DFT results

| Compound | Space group | System | Theory | Remark | Result |
|---|---|---|---|---|---|
| Ga4Sn | C2/m, monoclinic | - | r2SCAN | - | density of states within about 0.2 eV of the Fermi energy 0.293 states/eV per atom; ħω_p (directional average) 6.890 eV; mean ρ_0 × λ over crystal directions 12.45 10⁻¹⁶ Ω m² |
| C3Ta2Ti | I4/mmm, tetragonal | - | HSE06 | - | density of states within about 0.2 eV of the Fermi energy 0.255 states/eV per atom |
| RuZr2 | P-3m1, trigonal | - | PBEsol | - | density of states within about 0.2 eV of the Fermi energy 1.163 states/eV per atom; shear modulus (VRH average) 33.56 GPa; VRH Young's modulus 93.79 GPa; elastic stiffness c11 183.2 GPa; elastic stiffness c12 133.7 GPa; elastic stiffness c13 135.8 GPa |
| CoMo | P4/mmm, tetragonal | biaxially strained by +2% in the (001) plane, cell otherwise fixed | PBEsol | - | density of states within about 0.2 eV of the Fermi energy 0.740 states/eV per atom; mean Fermi speed 4.628 10⁵ m/s; strain energy 18.97 meV atom⁻¹; average of the two in-plane principal stresses (tension taken as positive) 11.90 GPa |
| hcp Ag | P63/mmc | +4.5% shear strain between [0001] and [11-20] | mBEEF | - | density of states within about 0.2 eV of the Fermi energy 0.271 states/eV per atom; mean Fermi speed 13.96 10⁵ m/s; strain energy 2.228 meV atom⁻¹; τ 1.027 GPa |
| TiOsP | P-62m | - | TM | - | density of states within about 0.2 eV of the Fermi energy 0.697 states/eV per atom |
| NiPtSi4 | R-3m, rhombohedral | - | HSE06 | - | density of states within about 0.2 eV of the Fermi energy 0.259 states/eV per atom |
| Ag2PS3 | Imm2, orthorhombic | at the lattice parameters of Ag2AsS3 | optB88-vdW | - | density of states within about 0.2 eV of the Fermi energy 0.554 states/eV per atom |
| Li2B | R-3m | - | BLYP | - | density of states within about 0.2 eV of the Fermi energy 0.277 states/eV per atom |
| GaLi3 | Fm-3m, cubic | at the lattice parameters of Li3Au | r2SCAN | - | density of states within about 0.2 eV of the Fermi energy 0.361 states/eV per atom; mean Fermi speed 8.811 10⁵ m/s; ħω_p (directional average) 7.062 eV; mean ρ_0 × λ over crystal directions 9.049 10⁻¹⁶ Ω m² |
| BaRuTe | P-6m2 | - | HSE06 | - | density of states within about 0.2 eV of the Fermi energy 1.034 states/eV per atom |
| InNi2 | Fd-3m, cubic | - | HSE06 | - | density of states within about 0.2 eV of the Fermi energy 0.731 states/eV per atom |
| Au2SbSn | R-3m, rhombohedral | - | HSE06 | - | density of states within about 0.2 eV of the Fermi energy 0.393 states/eV per atom; mean Fermi speed 11.12 10⁵ m/s |
| Se2Ta | R-3m, rhombohedral | sheared by +2.25% between the [1-100] and [11-20] axes | r2SCAN+D3(BJ) | - | density of states within about 0.2 eV of the Fermi energy 0.534 states/eV per atom; mean Fermi speed 5.046 10⁵ m/s; strain energy 2.005 meV atom⁻¹; τ 1.245 GPa |
| MAX-phase CGeTi2 | - | +1.5% equibiaxial strain in (10-10) | r2SCAN+D3(BJ)-ATM | - | density of states within about 0.2 eV of the Fermi energy 0.398 states/eV per atom; strain energy 6.579 meV atom⁻¹; average of the two in-plane principal stresses (tension taken as positive) 5.188 GPa |
| AsCuOPd | P4/nmm, tetragonal | - | r2SCAN | - | density of states within about 0.2 eV of the Fermi energy 0.533 states/eV per atom |
| F5HgNa2 | P4/mmm, tetragonal | - | r2SCAN | - | density of states within about 0.2 eV of the Fermi energy 0.530 states/eV per atom |
| TiNbVBi | I4/mmm | -1% biaxial strain in the (100) plane | r2SCAN+SOC | - | density of states within about 0.2 eV of the Fermi energy 0.718 states/eV per atom |
| EuGe2-type BaSi2 | - | P = 4 GPa | OFR2 | doubtful | density of states within about 0.2 eV of the Fermi energy 0.347 states/eV per atom |
| AlFe8 | I4/mmm, tetragonal | - | mBEEF | - | density of states within about 0.2 eV of the Fermi energy 0.669 states/eV per atom; spin polarization around the Fermi energy -45.33 %; max. atomic spin moment m_s 2.624 μB |
| B3Cr | R-3m, rhombohedral | at the lattice parameters of WB3 | HSE03 | doubtful: the average over energy may be far from the value at the Fermi level itself, and can even change the other way | density of states within about 0.2 eV of the Fermi energy 0.211 states/eV per atom |
| Ba2BiO6 | Fm-3m | - | PBEsol | doubtful: a missing or small moment may come from starting with too little spin, or none | density of states within about 0.2 eV of the Fermi energy 1.348 states/eV per atom |
| NTi6 | P-31m, trigonal | - | LDA | - | density of states within about 0.2 eV of the Fermi energy 0.927 states/eV per atom |
| LuPt | Cmcm | - | HSE06 | - | density of states within about 0.2 eV of the Fermi energy 0.501 states/eV per atom; mean Fermi speed 6.279 10⁵ m/s |
| AgLa5 | P4/mmm, tetragonal | +1% equibiaxial strain in (110) | r2SCAN | - | density of states within about 0.2 eV of the Fermi energy 1.434 states/eV per atom; strain energy 0.891 meV atom⁻¹; average of the two in-plane principal stresses (tension taken as positive) 0.321 GPa |
| MgRuAs | P-62m | - | r2SCAN | - | density of states within about 0.2 eV of the Fermi energy 0.380 states/eV per atom |
| AlNbRh2 | P4/mmm, tetragonal | - | PBEsol | - | density of states within about 0.2 eV of the Fermi energy 0.540 states/eV per atom; mean Fermi speed 5.739 10⁵ m/s; shear modulus (VRH average) 113.8 GPa; VRH Young's modulus 292.9 GPa; elastic stiffness c11 395.2 GPa; elastic stiffness c12 119.5 GPa |
| Cu4Ni2Y | I4/mmm, tetragonal | at the lattice parameters of YNi2Zn4 | r2SCAN+rVV10 | - | density of states within about 0.2 eV of the Fermi energy 0.498 states/eV per atom |
| NbRu3Ti2 | P4/mmm, tetragonal | at the lattice parameters of ZrTi2Ru3 | r2SCAN | - | density of states within about 0.2 eV of the Fermi energy 0.566 states/eV per atom |
| Ag2CdPbS2Se2 | Fmm2, orthorhombic | - | vdW-DF3-opt1 | - | density of states within about 0.2 eV of the Fermi energy 0.182 states/eV per atom |
| Cu2Sn2Sr | C2/m, monoclinic | - | r2SCAN+SOC | - | density of states within about 0.2 eV of the Fermi energy 0.383 states/eV per atom |
| HfSnTe6Zr | P3m1, trigonal | - | rVV10 | - | density of states within about 0.2 eV of the Fermi energy 0.349 states/eV per atom; shear modulus (VRH average) 13.13 GPa; VRH Young's modulus 34.20 GPa; elastic stiffness c11 65.85 GPa; elastic stiffness c12 21.86 GPa; elastic stiffness c13 15.33 GPa |